Relaxed structures from a DFT study of Re on Zr's site in HfZrO4 (P-1)

They can include metastable forms and reference structures, such as a clean host or a free molecule. Learned potentials proposed many of the starting structures, and made any amorphous part.

A periodic cell (Hf12O48ReZr11, charge +1, net moment 2 μB), relaxed in DD-RSH-CAM with forces of up to 0.13 eV/Å left:
72
Lattice="-6.0065 5.1987 -5.2178 -6.0416 -5.2094 -5.2139 -3.3502 0.0228 10.493" pbc="T T T"
O -8.689 -0.859 -6.994
Re -10.282 0.224 -6.758
Hf -7.388 -2.394 -6.286
Hf -7.357 2.793 -6.319
O -9.087 1.622 -6.01
O -10.883 -1.21 -5.374
O -11.321 1.201 -5.184
O -6.271 -3.917 -5.07
O -6.237 1.271 -5.093
O -8.121 3.473 -4.455
O -8.114 -1.706 -4.427
Hf -9.815 -2.815 -4.104
Hf -9.813 2.375 -4.127
Zr -12.055 -0.222 -3.666
Zr -6.934 -0.209 -3.697
O -8.614 0.913 -3.361
O -10.496 -1.34 -2.715
O -5.381 -1.345 -2.729
O -5.274 3.944 -2.685
O -10.938 1.349 -2.482
O -5.784 1.381 -2.48
O -5.769 -3.9 -2.429
O -12.808 -0.911 -1.802
O -7.676 -0.893 -1.811
O -2.55 -0.922 -1.835
O -7.654 4.283 -1.845
Zr -14.489 0.225 -1.458
Zr -9.357 0.233 -1.489
Zr -4.225 0.226 -1.507
Hf -6.492 -2.37 -1.066
Hf -6.446 2.834 -1.069
O -3.026 1.7 -0.762
O -8.176 -3.506 -0.736
O -8.158 1.716 -0.745
O -10.044 -1.259 -0.083
O -4.923 -1.276 -0.113
O -10.488 1.277 0.173
O -5.34 1.295 0.151
O -12.368 -1.662 0.836
O -7.227 -1.71 0.808
O -7.185 3.508 0.793
Hf -8.942 -2.813 1.131
Hf -8.909 2.398 1.121
Zr -6.031 -0.213 1.548
Zr -0.917 -0.225 1.515
Zr -11.165 -0.192 1.567
O -7.726 -4.281 1.885
O -7.725 0.912 1.88
O -2.576 0.918 1.854
O -12.895 0.922 2.022
O -9.688 -1.324 2.544
O -4.469 -1.338 2.502
O -9.584 3.865 2.535
O -10.043 -3.85 2.803
O -10.044 1.345 2.782
O -4.894 1.346 2.773
O -6.798 -0.912 3.418
Zr -3.336 0.225 3.731
Zr -8.463 0.245 3.759
Hf -5.588 -2.376 4.168
Hf -5.559 2.832 4.17
O -7.266 -3.528 4.546
O -7.261 1.716 4.509
O -9.151 -1.258 5.144
O -4.025 -1.264 5.126
O -9.151 3.947 5.161
O -4.454 1.286 5.394
O -6.345 -1.693 6.044
Hf -8.056 -2.772 6.361
Hf -8.013 2.415 6.363
Zr -5.141 -0.208 6.788
O -6.828 0.926 7.115

A periodic cell (Hf12O48ReZr11, net moment 3 μB), relaxed in DD-RSH-CAM with forces of up to 0.15 eV/Å left:
72
Lattice="-6.0065 5.1987 -5.2178 -6.0416 -5.2094 -5.2139 -3.3502 0.0228 10.493" pbc="T T T"
O -8.53 -0.922 -7.044
Re -10.189 0.109 -6.931
Hf -7.351 -2.416 -6.291
Hf -7.405 2.765 -6.309
O -9.141 1.605 -6.017
O -10.915 -1.159 -5.367
O -6.258 -3.94 -5.064
O -6.238 1.25 -5.093
O -11.511 1.42 -4.898
O -8.131 3.469 -4.464
O -8.104 -1.717 -4.429
Hf -9.82 -2.793 -4.111
Hf -9.845 2.352 -4.109
Zr -12.045 -0.172 -3.676
Zr -6.93 -0.23 -3.682
O -8.609 0.9 -3.357
O -5.36 -1.356 -2.723
O -10.492 -1.338 -2.716
O -5.272 3.885 -2.734
O -5.783 1.367 -2.475
O -5.778 -3.908 -2.42
O -10.901 1.332 -2.398
O -7.654 4.284 -1.854
O -12.809 -0.905 -1.791
O -7.658 -0.908 -1.812
O -2.555 -0.923 -1.836
Zr -14.492 0.207 -1.453
Zr -9.323 0.23 -1.474
Zr -4.23 0.232 -1.504
Hf -6.432 2.857 -1.055
Hf -6.447 -2.409 -1.036
O -3.027 1.712 -0.771
O -8.18 -3.507 -0.743
O -8.132 1.719 -0.735
O -10.041 -1.267 -0.093
O -4.916 -1.229 -0.107
O -10.452 1.28 0.19
O -5.342 1.321 0.152
O -12.358 -1.683 0.825
O -7.271 -1.648 0.797
O -7.194 3.534 0.792
Hf -8.923 -2.82 1.125
Hf -8.894 2.406 1.13
Zr -11.104 -0.225 1.54
Zr -6.033 -0.21 1.542
Zr -0.922 -0.233 1.512
O -2.588 0.911 1.837
O -7.762 -4.293 1.9
O -12.822 0.917 1.899
O -7.71 0.934 1.892
O -9.596 -1.344 2.531
O -4.479 -1.342 2.507
O -9.594 3.855 2.533
O -10.059 -3.867 2.805
O -10.036 1.33 2.791
O -4.89 1.35 2.77
O -6.78 -0.903 3.423
Zr -3.336 0.23 3.724
Zr -8.461 0.233 3.756
Hf -5.582 -2.38 4.176
Hf -5.561 2.837 4.158
O -7.284 -3.505 4.516
O -7.258 1.71 4.497
O -4.017 -1.259 5.125
O -9.165 3.928 5.149
O -9.135 -1.271 5.153
O -4.454 1.283 5.389
O -6.337 -1.697 6.047
Hf -8.016 2.394 6.345
Hf -8.047 -2.789 6.375
Zr -5.137 -0.211 6.787
O -6.83 0.914 7.104

A periodic cell (Hf12O48ReZr11, charge -1, net moment 2 μB), relaxed in DD-RSH-CAM with forces of up to 0.13 eV/Å left:
72
Lattice="-6.0065 5.1987 -5.2178 -6.0416 -5.2094 -5.2139 -3.3502 0.0228 10.493" pbc="T T T"
O -8.401 -0.926 -6.952
Re -10.131 0.093 -7.04
Hf -7.319 -2.447 -6.287
Hf -7.42 2.759 -6.322
O -9.137 1.622 -6.04
O -10.93 -1.194 -5.356
O -6.249 -3.959 -5.083
O -6.253 1.241 -5.097
O -11.55 1.449 -4.862
O -8.127 3.457 -4.465
O -8.075 -1.776 -4.383
Hf -9.829 -2.79 -4.123
Hf -9.845 2.332 -4.133
Zr -12.043 -0.18 -3.697
Zr -6.951 -0.238 -3.679
O -8.627 0.877 -3.366
O -5.277 3.868 -2.768
O -10.494 -1.348 -2.715
O -5.361 -1.343 -2.723
O -5.817 -3.894 -2.473
O -5.795 1.368 -2.479
O -10.907 1.313 -2.394
O -7.649 4.286 -1.855
O -12.81 -0.91 -1.794
O -7.658 -0.905 -1.799
O -2.559 -0.918 -1.848
Zr -14.491 0.201 -1.478
Zr -9.343 0.216 -1.452
Zr -4.235 0.234 -1.513
Hf -6.441 -2.437 -1.057
Hf -6.429 2.866 -1.051
O -8.194 -3.504 -0.77
O -3.03 1.712 -0.782
O -8.137 1.71 -0.742
O -10.065 -1.283 -0.089
O -4.915 -1.236 -0.122
O -5.348 1.306 0.141
O -10.457 1.273 0.186
O -12.387 -1.7 0.83
O -7.274 -1.656 0.782
O -7.212 3.528 0.788
Hf -8.933 -2.809 1.115
Hf -8.913 2.383 1.118
Zr -6.036 -0.227 1.528
Zr -0.919 -0.23 1.507
Zr -11.222 -0.239 1.633
O -2.614 0.878 1.813
O -12.773 1.07 1.827
O -7.779 -4.314 1.871
O -7.709 0.927 1.876
O -9.535 -1.362 2.531
O -4.48 -1.362 2.491
O -9.608 3.844 2.513
O -10.068 -3.878 2.786
O -10.032 1.327 2.791
O -4.896 1.348 2.76
O -6.77 -0.899 3.404
Zr -8.475 0.21 3.735
Zr -3.341 0.224 3.711
Hf -5.585 -2.392 4.165
Hf -5.566 2.827 4.157
O -7.309 -3.482 4.469
O -7.269 1.7 4.483
O -4.019 -1.263 5.109
O -9.17 3.923 5.129
O -9.133 -1.269 5.155
O -4.466 1.278 5.377
O -6.356 -1.656 6.007
Hf -8.043 2.371 6.331
Hf -8.072 -2.757 6.362
Zr -5.142 -0.213 6.769
O -6.839 0.916 7.097

A periodic cell (Hf12O48ReZr11, charge -2, net moment 1 μB), relaxed in DD-RSH-CAM with forces of up to 0.14 eV/Å left:
72
Lattice="-6.0065 5.1987 -5.2178 -6.0416 -5.2094 -5.2139 -3.3502 0.0228 10.493" pbc="T T T"
Re -10.098 0.136 -7.094
O -8.442 -0.974 -6.798
Hf -7.308 -2.454 -6.261
Hf -7.401 2.801 -6.289
O -9.101 1.7 -6.039
O -10.924 -1.217 -5.318
O -6.263 -3.948 -5.088
O -6.251 1.262 -5.073
O -11.529 1.44 -4.879
O -8.11 3.479 -4.428
O -8.045 -1.805 -4.311
Hf -9.828 -2.782 -4.103
Hf -9.831 2.347 -4.138
Zr -12.043 -0.176 -3.694
Zr -6.962 -0.215 -3.649
O -8.639 0.881 -3.357
O -5.311 3.844 -2.771
O -10.496 -1.33 -2.705
O -5.361 -1.317 -2.694
O -5.867 -3.855 -2.488
O -5.795 1.367 -2.451
O -10.917 1.323 -2.393
O -12.795 -0.871 -1.764
O -7.65 -0.874 -1.762
O -2.542 -0.885 -1.822
O -7.645 4.308 -1.818
Zr -14.482 0.23 -1.474
Zr -4.237 0.241 -1.488
Zr -9.366 0.219 -1.417
Hf -6.445 -2.429 -1.042
Hf -6.419 2.883 -1.037
O -8.194 -3.489 -0.758
O -3.032 1.704 -0.754
O -8.144 1.724 -0.735
O -10.014 -1.317 -0.122
O -4.913 -1.229 -0.103
O -10.477 1.295 0.189
O -5.354 1.306 0.164
O -7.26 -1.661 0.822
O -7.218 3.529 0.81
O -12.347 -1.747 0.869
Hf -8.956 -2.775 1.13
Hf -8.935 2.38 1.116
Zr -0.887 -0.205 1.539
Zr -6.037 -0.215 1.551
O -12.965 1.009 1.649
Zr -11.378 -0.203 1.843
O -2.625 0.87 1.834
O -7.789 -4.316 1.856
O -7.73 0.927 1.882
O -4.482 -1.356 2.506
O -9.6 3.856 2.522
O -9.536 -1.363 2.581
O -10.078 -3.873 2.783
O -10.059 1.348 2.82
O -4.897 1.367 2.776
O -6.751 -0.847 3.444
Zr -8.482 0.228 3.747
Zr -3.339 0.237 3.727
Hf -5.587 -2.393 4.18
Hf -5.555 2.851 4.185
O -7.364 -3.387 4.404
O -7.282 1.731 4.48
O -4.022 -1.249 5.125
O -9.148 3.954 5.143
O -9.147 -1.227 5.179
O -4.469 1.278 5.387
O -6.35 -1.667 6.043
Hf -8.12 -2.701 6.355
Hf -8.033 2.385 6.352
Zr -5.139 -0.204 6.783
O -6.851 0.904 7.106

A periodic cell (Hf12O48ReZr11, charge -3), relaxed in DD-RSH-CAM with forces of up to 0.21 eV/Å left:
72
Lattice="-6.0065 5.1987 -5.2178 -6.0416 -5.2094 -5.2139 -3.3502 0.0228 10.493" pbc="T T T"
Re -10.027 0.422 -7.324
O -8.41 -0.768 -6.865
Hf -7.347 -2.361 -6.302
Hf -7.393 2.796 -6.29
O -9.076 1.713 -5.983
O -6.315 -3.925 -5.161
O -10.99 -1.349 -5.173
O -6.225 1.253 -5.068
O -11.481 1.369 -4.914
O -8.074 -1.764 -4.357
O -8.086 3.467 -4.41
Hf -9.833 -2.78 -4.109
Hf -9.799 2.332 -4.125
Zr -12.035 -0.207 -3.668
Zr -6.909 -0.241 -3.658
O -8.598 0.87 -3.34
O -10.467 -1.334 -2.667
O -5.328 -1.314 -2.685
O -5.276 3.868 -2.736
O -5.933 -3.825 -2.57
O -5.774 1.376 -2.452
O -10.891 1.324 -2.401
O -7.62 -0.903 -1.764
O -2.509 -0.855 -1.795
O -7.619 4.307 -1.817
O -12.766 -0.853 -1.716
Zr -4.228 0.221 -1.497
Zr -9.329 0.203 -1.433
Zr -14.466 0.268 -1.432
Hf -6.392 -2.448 -1.052
Hf -6.397 2.882 -1.031
O -8.162 -3.495 -0.755
O -3.067 1.777 -0.815
O -8.135 1.711 -0.722
O -9.977 -1.316 -0.129
O -4.881 -1.265 -0.097
O -5.342 1.244 0.161
O -10.488 1.295 0.185
O -7.221 -1.689 0.842
O -7.261 3.535 0.825
O -12.245 -1.865 0.931
Hf -8.944 -2.781 1.142
O -13.296 0.536 1.12
Hf -8.925 2.388 1.13
Zr -0.827 -0.2 1.52
Zr -6.02 -0.222 1.557
Zr -11.385 -0.129 1.721
O -2.611 0.85 1.811
O -7.782 -4.331 1.86
O -7.707 0.916 1.874
O -4.466 -1.362 2.511
O -9.584 3.883 2.527
O -9.53 -1.337 2.565
O -10.082 -3.838 2.758
O -10 1.385 2.801
O -4.88 1.37 2.774
O -6.709 -0.794 3.485
Zr -3.298 0.239 3.712
Zr -8.481 0.234 3.751
Hf -5.563 -2.381 4.16
Hf -5.534 2.834 4.202
O -7.376 -3.28 4.293
O -7.284 1.758 4.474
O -4 -1.247 5.121
O -9.145 3.933 5.141
O -9.129 -1.237 5.195
O -4.439 1.264 5.374
O -6.264 -1.782 6.098
Hf -8.033 -2.799 6.351
Hf -8.01 2.405 6.371
Zr -5.11 -0.201 6.791
O -6.864 0.841 7.069

A periodic cell (Hf12O48ReZr11, charge -4, net moment 1 μB), relaxed in DD-RSH-CAM:
72
Lattice="-6.0065 5.1987 -5.2178 -6.0416 -5.2094 -5.2139 -3.3502 0.0228 10.493" pbc="T T T"
Re -10.136 0.364 -7.215
O -8.56 -0.86 -7.034
Hf -7.345 -2.344 -6.32
Hf -7.39 2.811 -6.282
O -9.116 1.722 -6.001
O -10.989 -1.355 -5.196
O -6.207 -3.89 -5.056
O -6.268 1.302 -5.057
O -11.526 1.394 -4.869
O -8.116 -1.738 -4.399
O -8.12 3.481 -4.406
Hf -9.835 -2.803 -4.103
Hf -9.844 2.331 -4.097
Hf -4.626 -3.071 -3.872
Zr -12.05 -0.258 -3.71
Zr -6.921 -0.254 -3.672
O -8.627 0.871 -3.352
O -10.462 -1.373 -2.672
O -5.364 -1.37 -2.676
O -5.307 3.867 -2.693
O -5.79 1.35 -2.452
O -5.991 -3.881 -2.382
O -10.951 1.258 -2.372
O -12.782 -0.928 -1.816
O -7.657 -0.907 -1.782
O -2.56 -0.893 -1.815
O -7.657 4.287 -1.783
Zr -4.24 0.209 -1.496
Zr -14.371 0.312 -1.457
Zr -9.364 0.204 -1.422
Hf -6.479 -2.411 -0.992
Hf -6.427 2.84 -1.024
O -3.046 1.725 -0.786
O -8.233 -3.464 -0.714
O -8.125 1.682 -0.741
O -10.03 -1.3 -0.114
O -4.911 -1.258 -0.085
O -12.875 0.991 0.067
O -5.338 1.234 0.174
O -10.4 1.287 0.192
O -7.22 3.42 0.816
O -12.36 -1.743 0.857
O -7.242 -1.666 0.875
Hf -8.943 2.392 1.135
Hf -8.879 -2.825 1.299
Zr -0.875 -0.213 1.545
Zr -6.012 -0.215 1.614
Zr -11.435 -0.064 1.584
O -7.921 -4.617 1.656
O -7.737 0.898 1.885
O -2.615 0.86 1.854
O -4.502 -1.399 2.513
O -9.658 -1.287 2.529
O -9.618 3.852 2.569
O -10.134 -3.877 2.817
O -4.886 1.345 2.796
O -10.068 1.376 2.808
O -7.696 -2.982 3.383
O -6.677 -0.703 3.563
Zr -8.502 0.234 3.753
Zr -3.345 0.209 3.791
Hf -5.877 -2.549 4.198
Hf -5.526 2.826 4.204
O -7.322 1.776 4.486
O -9.239 -1.151 5.14
O -4.047 -1.258 5.163
O -9.157 3.973 5.185
O -4.486 1.279 5.427
O -6.37 -1.808 6.105
Hf -8.039 2.409 6.36
Zr -5.127 -0.231 6.778
O -6.875 0.865 7.072

A periodic cell (Hf12O48ReZr11, charge -5), relaxed in DD-RSH-CAM with forces of up to 0.12 eV/Å left:
72
Lattice="-6.0065 5.1987 -5.2178 -6.0416 -5.2094 -5.2139 -3.3502 0.0228 10.493" pbc="T T T"
Re -10.174 0.395 -7.283
O -8.544 -0.829 -6.976
Hf -7.36 -2.321 -6.33
Hf -7.401 2.81 -6.268
O -9.101 1.729 -5.976
O -10.998 -1.365 -5.188
O -6.215 -3.887 -5.094
O -6.26 1.298 -5.05
O -11.526 1.388 -4.86
O -8.11 -1.751 -4.38
O -8.098 3.474 -4.388
Hf -9.83 -2.814 -4.098
Hf -9.82 2.328 -4.103
Hf -4.65 -3.045 -3.882
Zr -12.052 -0.263 -3.709
Zr -6.921 -0.255 -3.665
O -8.625 0.862 -3.339
O -10.462 -1.375 -2.672
O -5.359 -1.343 -2.676
O -5.303 3.83 -2.686
O -6.099 -3.839 -2.44
O -10.948 1.247 -2.367
O -5.794 1.34 -2.445
O -12.781 -0.925 -1.815
O -7.645 -0.909 -1.772
O -2.552 -0.882 -1.809
O -7.644 4.292 -1.765
Zr -4.239 0.208 -1.495
Zr -14.381 0.322 -1.463
Zr -9.364 0.189 -1.409
Hf -6.446 -2.425 -1.001
Hf -6.427 2.834 -1.021
O -3.058 1.734 -0.79
O -8.221 -3.471 -0.712
O -8.129 1.677 -0.737
O -9.996 -1.334 -0.128
O -4.893 -1.262 -0.083
O -12.889 1.014 0.044
O -5.341 1.225 0.177
O -10.414 1.283 0.191
O -7.224 3.406 0.826
O -12.351 -1.756 0.851
O -7.232 -1.666 0.871
Hf -8.957 2.382 1.138
Hf -8.88 -2.815 1.295
O -7.925 -4.623 1.647
Zr -6.009 -0.223 1.617
Zr -0.817 -0.198 1.563
Zr -11.534 -0.02 1.634
O -2.633 0.838 1.847
O -7.738 0.89 1.881
O -4.503 -1.406 2.513
O -9.642 -1.284 2.54
O -9.62 3.858 2.563
O -10.139 -3.865 2.8
O -4.89 1.346 2.797
O -10.057 1.389 2.819
O -7.684 -2.983 3.351
O -6.679 -0.706 3.56
Zr -8.515 0.228 3.749
Zr -3.332 0.213 3.785
Hf -5.875 -2.556 4.197
Hf -5.522 2.827 4.208
O -7.319 1.77 4.479
O -4.037 -1.261 5.158
O -9.232 -1.156 5.152
O -9.137 3.97 5.18
O -4.485 1.269 5.417
O -6.363 -1.799 6.097
Hf -8.033 2.408 6.359
Zr -5.12 -0.232 6.774
O -6.873 0.862 7.072

A periodic cell (Hf12O48ReZr11, charge -1), relaxed in DD-RSH-CAM with forces of up to 0.25 eV/Å left:
72
Lattice="-6.0065 5.1987 -5.2178 -6.0416 -5.2094 -5.2139 -3.3502 0.0228 10.493" pbc="T T T"
O -8.594 -0.888 -7.01
Re -10.321 0.211 -6.767
Hf -7.4 -2.365 -6.299
Hf -7.398 2.795 -6.287
O -9.051 1.716 -5.967
O -10.918 -1.298 -5.262
O -6.262 -3.93 -5.102
O -11.401 1.261 -5.105
O -6.23 1.27 -5.069
O -8.102 -1.729 -4.399
O -8.111 3.495 -4.423
Hf -9.839 -2.798 -4.1
Hf -9.792 2.35 -4.145
Zr -12.038 -0.215 -3.672
Zr -6.924 -0.225 -3.672
O -8.601 0.898 -3.339
O -10.488 -1.337 -2.673
O -5.349 -1.339 -2.719
O -5.342 3.855 -2.705
O -5.913 -3.858 -2.52
O -5.793 1.352 -2.454
O -10.924 1.335 -2.449
O -12.817 -0.906 -1.799
O -7.661 -0.903 -1.791
O -2.534 -0.879 -1.825
O -7.679 4.296 -1.821
Zr -14.508 0.235 -1.466
Zr -9.34 0.235 -1.464
Zr -4.234 0.232 -1.496
Hf -6.449 -2.42 -1.078
Hf -6.422 2.878 -1.058
O -3.041 1.71 -0.759
O -8.197 -3.491 -0.741
O -8.15 1.718 -0.725
O -10.049 -1.253 -0.068
O -4.918 -1.27 -0.111
O -10.485 1.291 0.188
O -5.354 1.273 0.162
O -12.379 -1.665 0.832
O -7.237 -1.695 0.806
O -7.232 3.544 0.797
Hf -8.942 -2.802 1.131
Hf -8.915 2.405 1.132
Zr -6.032 -0.224 1.547
Zr -0.887 -0.201 1.546
Zr -11.197 -0.187 1.623
O -2.619 0.89 1.84
O -7.733 -4.271 1.885
O -7.72 0.926 1.886
O -12.884 0.954 1.964
O -9.63 -1.314 2.541
O -4.487 -1.344 2.504
O -9.588 3.889 2.522
O -10.055 -3.831 2.787
O -10.029 1.365 2.8
O -4.916 1.36 2.779
O -6.799 -0.904 3.428
Zr -3.343 0.233 3.717
Zr -8.471 0.251 3.764
Hf -5.587 -2.376 4.17
Hf -5.567 2.848 4.182
O -7.274 -3.51 4.524
O -7.265 1.72 4.51
O -4.033 -1.255 5.122
O -9.155 -1.247 5.153
O -9.141 3.957 5.161
O -4.466 1.294 5.394
O -6.349 -1.677 6.042
Hf -8.061 -2.8 6.38
Hf -8.037 2.422 6.382
Zr -5.152 -0.199 6.788
O -6.835 0.936 7.114
